TaPb₂YO₆ (Amm2), +4.5% uniaxial strain along [010], other dimensions held; DFT-PBE; reciprocal of the direction-averaged inverse hole effective mass 0.832 m0; E_strained − E_unstrained 12.15 meV atom⁻¹; axial stress under uniaxial loading (tensile positive) 5.093 GPa